First-principles data

Within HSE06, an interstitial ruthenium atom (Ru<sub>i</sub>) in α-AlF<sub>3</sub> [R-3c] (remark: a lower state may be missing; the carriers may be the host's own; a charge may not be stable; the guest may have taken a host atom's site; a further charge may be stable; this method missed its lab check) is found to have a q<sub>max</sub> (stable charge states) of 4 e. Within RPBE//r2SCAN+rVV10, the reaction O-H* + Hf(NEtMe)4 → O-Hf(NEtMe)3* + HNEtMe (first ligand exchange) on hydroxylated monoclinic ZrO2(-111), with 2.3 terminal OH, 2.3 bridging OH and 2.3 H2O per nm² (1.33 nm² cell) (remark: r2SCAN+rVV10 missed its lab check on barriers; a higher saddle may lie on the way; the saddle covers only a later part of the step) is found to have an activation barrier relative to the start of the reaction pathway of 0.11 eV, an apparent activation energy (TS relative to the separated reactants) of 1.03 eV, an energy barrier of the reverse surface reaction, from adsorbed products of 0.21 eV and an overall barrier height, largest energy difference between any state and a later, higher one, counting desorption of 1.10 eV. Ag4 adsorbed on clean wurtzite ZnO(10-10) (lowest flat-lying form) was studied in r2SCAN+rVV10, where its minimum Ag-Ag interatomic distance in the cluster equals 2.63 Å, its minimum distance to surface O atoms equals 2.27 Å, its Σq_Bader over the cluster atoms equals 0.44 e, its cluster net spin magnetic moment from Hirshfeld analysis equals 0.0 Bohr magnetons and its E<sub>adh</sub>, frozen free-cluster reference (positive = bound) equals 4.15 eV. Within HSE06, a Si dangling bond (backed by three Si, a centre of the Pb family) with added OH near the interface of Si<sub>4</sub>O<sub>5</sub>N<sub>2</sub> on Si(001) (0.9 Å into the Si from interface 1) (remark: one site in one model; the site was built around H, so may be tight; a lower structure may be missing; not checked against measurements) is found to have a passivation reaction energy (negative if exothermic) exchanging atoms with O2 molecules and H2 molecules (Fermi level at mid-gap of Si) of -3.40 eV and a passivation reaction energy ΔE<sub>r</sub> (products minus reactants, H<sub>2</sub>O source, 1/2 H<sub>2</sub> by-product, E<sub>F</sub> at mid-gap of Si) of -0.78 eV. amorphous indium gallium oxide (1:1 In:Ga) with one O replaced by F (at an O site originally bonded to Ga at 1.82 Å, In at 2.03 Å, Ga at 2.11 Å, Fermi level at the conduction band minimum, against ½F2 and ½O2) was studied in r2SCAN (remark: a learned potential made the glass; not checked against measurements; one site in one model; the ion has left its site, so it's more like an interstitial near a neutral vacancy; includes a lasting rearrangement of the glass), where its charged-state formation energy (q = -1) equals 0.44 eV. Within transition-state theory with Eckart tunneling on CCSD(T)//ωB97X-D3(BJ), the gas-phase reaction of Pt(CH<sub>3</sub>)<sub>2</sub> with CH<sub>3</sub>OH giving the oxidative-addition product PtH(CH<sub>3</sub>O)(CH<sub>3</sub>)<sub>2</sub> (remark: the same calculation in ωB97M-V missed its lab check on rates; may be far slower at low pressure; its basis overbinds saddles with such heavy atoms, so the barrier is probably too low) is found to have a log₁₀ of the second-order rate constant (cm³ molecule⁻¹ s⁻¹) in the infinite-pressure limit at 100 °C of -22.9, a log₁₀ of the second-order rate constant (cm³ molecule⁻¹ s⁻¹) in the infinite-pressure limit at 200 °C of -21.0, a log₁₀ of the second-order rate constant (cm³ molecule⁻¹ s⁻¹) in the infinite-pressure limit at 300 °C of -19.8 and a log₁₀ of the second-order rate constant (cm³ molecule⁻¹ s⁻¹) in the infinite-pressure limit at 400 °C of -18.9. A full inhibitor layer of iodoethane (bound by EtI + H* → C2H5* + HI) on amorphous Si<sub>3</sub>N<sub>4</sub> with 4.3×10¹⁴ cm⁻² NH<sub>2</sub> and 4.3×10¹⁴ cm⁻² NH (1.16 nm² cell, 5.2 molecules per nm²) was studied in HSE06-D3(BJ)//r2SCAN+rVV10 (remark: r2SCAN+rVV10 missed its lab check on layers' densities and losses; one patch of a glass that a learned potential made; the full layer is unfavourable at 200 °C and 100 Pa; the slab has a lower form; this layer may not form), where its total reaction energy of the layer divided by its number of molecules equals 0.19 eV and its reaction energy for refilling the vacancy left by the most weakly bound molecule equals 0.43 eV. the reaction CH3C(CH2)N* → CH3C(CH)N* + H* on Mo(321) was studied in r2SCAN+rVV10//rev-vdW-DF2 (remark: not checked against measurements), where its surface reaction energy ΔE, each adsorbate in its own cell equals -0.62 eV. Within harmonic transition-state theory on r2SCAN+rVV10//rev-vdW-DF2, H–N bond cleavage in adsorbed NH, leaving H* and N*, on CoSi<sub>2</sub>(110) with mixed Co/Si termination (remark: the same calculation in rev-vdW-DF2 missed its lab check on barriers) is found to have a log10 k<sub>f</sub>(200 °C) in s⁻¹ of -4.0, a log10 k<sub>f</sub>(300 °C) in s⁻¹ of -1.0, a log10 k<sub>f</sub>(400 °C) in s⁻¹ of 1.1 and a 300 °C reverse rate constant per site at unit coverages, log10(k/s⁻¹) of 5.1. Within PBE0-D3(BJ)/SMD//B3LYP-D4, the solution reaction HCl + W(O)<sub>2</sub>(OH)(OW(O)<sub>2</sub>(OH)) → W(O)<sub>2</sub>Cl(OH) + W(O)<sub>2</sub>(OH)<sub>2</sub> (solvent: water) (undissociated molecules at 1 mol/L in pure water, no explicit solvent) (remark: checked against only a few measurements) is found to have a free energy of reaction ΔG<sub>r</sub> (T = 25 °C) of -6.2 kJ mol⁻¹. the gas-phase reaction TaH5 + HF → TaH4F + H2 was studied in PBE0-D3(BJ), where its magnitude of the imaginary vibrational frequency at the first-order saddle point equals 398 cm-1, its transition-state F-H bond length (bond being broken) equals 1.051 Å, its transition-state Ta-H bond length (bond being broken) equals 1.844 Å, its H···H separation in the TS geometry for the nascent bond equals 1.175 Å and its r‡(Ta···F), forming equals 2.222 Å. A suspended (100)-oriented film, 0.5 nm in thickness, of NbP [I4<sub>1</sub>md] (3 atomic layers) was studied in RPBE on rescaled r2SCAN geometries (remark: not checked against measurements), where its energy ΔE above the bulk crystalline phase (T = 0 K) equals 0.980 eV/atom and its energy relative to bulk, normalised to the nominal surface area (T = 0 K) equals 2.43 J m⁻². the reaction Rh(EtCp)(CO)2* + O* → Rh(cyclo[C(CHCH3)CHCHCHCH])(CO)2* + OH* on Rh(111) was studied in rev-vdW-DF2 (remark: this method missed its lab check; the barrier may be too low, as DFT didn't follow the whole path), where its ΔE‡ from the separately adsorbed reactants equals 0.93 eV. Within harmonic transition-state theory on optB88-vdW//rev-vdW-DF2, the elementary step AlBrCl* + * → AlBr* + Cl* on Al<sub>3</sub>Ti(110) with Al termination (remark: the same calculation in rev-vdW-DF2 missed its lab check on barriers) is found to have a log10 k<sub>f</sub>(200 °C) in s⁻¹ of 8.6, a log10 k<sub>f</sub>(300 °C) in s⁻¹ of 9.3, a log10 k<sub>f</sub>(400 °C) in s⁻¹ of 9.8 and a 300 °C reverse rate constant per site at unit coverages, log10(k/s⁻¹) of 12.3. A Zn atom (bonded to 4 O; 3.15 Å from the defect) at an O vacancy (charge +2; the missing O was bonded to 2 In and 2 Zn; nearest metals In at 2.4 Å, Zn at 2.4 Å, In at 2.4 Å, Zn at 2.5 Å and Zn at 3.2 Å) in a-InGaZnO<sub>4</sub> (cooling rate 270 K/ps) was studied in r2SCAN (remark: such values missed their lab check; a learned potential made the glass), where its ⁶⁷Zn quadrupolar coupling constant C_Q equals 13.7 MHz and its EFG asymmetry parameter η equals 0.50. Cp adsorbed on Si-terminated IrSi(011) (axes b < a < c) was studied in optB88-vdW//rev-vdW-DF2 (remark: the same calculation in rev-vdW-DF2 missed its lab check), where its formation energy ΔE<sub>f</sub> with respect to gaseous CH<sub>4</sub> and H<sub>2</sub> equals 4.94 eV. Within r2SCAN, Zn at the coincidence interface of Rh(111) with β-Si3N4(0001) (one solute atom per 1.56 nm², matched at 25:3 surface cells, rotated by 30°, Si3N4 strained by 2% and 2%) (remark: not checked against measurements; an idealized interface, with no sites tried inside the Si3N4; the host has moments that may be an artifact; includes a transfer of charge that parted faces wouldn't have) is found to have an E<sub>seg</sub>^FS, solute from a bulk substitutional site in Rh to the Si<sub>3</sub>N<sub>4</sub> fracture surface (negative = binding) of 0.42 eV. Within PBEsol ΔSCF on r2SCAN+rVV10 geometries, a surface O atom (bonded to Si, and to Hf of the adsorbate; 0.4 Å below the adsorbate-free surface's top heavy atom) beside the adsorbed product of the step O-Hf(OEt)3* + H2O → O-Hf(OH)(OEt)2* + EtOH (earlier: Hf(OEt)4 monomer binds at O-H and loses OEt as EtOH) on α-cristobalite SiO2(101) with 4.9 single silanols per nm² (coverage 0.61 per nm²) (remark: its lab check passed, but had no case like this; the product may have lower forms) is found to have an O 1s core ionization energy (relative to the vacuum level of the surface with no adsorbate, calibrated using one experimental peak) of 536.98 eV and an O 1s BE shift from the substrate signal of -0.96 eV. Within LDA, GaN (wurtzite), Sc content 25% of all cation sites, Sc in alternate (0001) layers only (stress-free, Ga36Sc12N48 cell, lowest unconstrained path found for polarization reversal in 48 formula units) (remark: not checked against measurements) is found to have a ferroelectric switching energy barrier of 93.2 meV per formula unit. The etch step (*Si)2(*SiF)SiF + HF(g) → (*Si)2SiF2 + *SiHF (HF breaking the Si-Si dimer bond; biaxially strained by +2%) on Si(100)-(2×1), with one F on each dimer atom (1.23 nm² cell) was studied in RPBE//r2SCAN+rVV10 (remark: not checked against measurements), where its adsorption energy ΔE<sub>ads</sub> of the unreacted species (more negative = more strongly bound) equals 0.06 eV and its energy of reaction (infinitely separated reactants to product) equals -1.05 eV. An O vacancy (charge +1; the missing O was bonded to 1 In, 1 Ga and 2 Zn; nearest metals Zn at 1.7 Å, Zn at 2.0 Å, In at 2.3 Å, Ga at 2.9 Å and Ga at 3.7 Å) in amorphous In-Ga-Zn oxide (In:Ga:Zn = 1:1:2) was studied in HSE06 on r2SCAN geometries (remark: not checked against measurements; a learned potential made the glass; this form is never the stable one in HSE06), where its RMS field spread σ<sub>B</sub> of the whole In, Ga and H EPR hyperfine pattern about its center of gravity equals 16.2 mT, its RMS field spread σ<sub>B</sub> of the whole In, Ga and H EPR hyperfine pattern about its center of gravity (largest single-nucleus contribution excluded) equals 11.7 mT and its spin PR (fraction of the ~160-atom supercell) equals 0.051. Within r2SCAN-D4/SMD//B3LYP-D4 with no outer waters and a literature proton hydration energy, the aqueous half-reaction [CeF(H2O)7]³⁺ + e⁻ ⇌ [CeF(H2O)7]²⁺ (remark: the same calculation in ωB97M-V/SMD missed its lab check; the method's mean absolute error on like measurements is 0.26 V; Ce's f orbital was held fixed, which can move it by several kJ/mol) is found to have a standard electrode potential relative to the standard hydrogen electrode (SHE) of 1.29 V. The mean line of the regular Si atoms inside the amorphous SiO2 in a stack of SiO<sub>2</sub>/4H-SiC(11-20) stack was studied in HSE06 ΔSCF (remark: one small model of the interface; the frozen core made Si's shifts 12% too large in test molecules; includes this model's interface dipole), where its Si 2p core-electron binding energy shift (ΔCEBE), with the 4H-SiC interior average set to zero equals 2.46 eV. The open step edge parallel to [11-2] between (111) terraces of Al [Fm-3m] (unreconstructed, one layer high, from the vicinal (354) surface with terraces 11.4 Å wide) was studied in PBEsol, where its decrease in step formation energy per step period upon structural relaxation equals 77 meV, its number of missing neighbors within 3.41 Å per step period, in excess of those of the terraces equals 4, its unit cell length along the step edge equals 4.92 Å and its step height h equals 2.32 Å.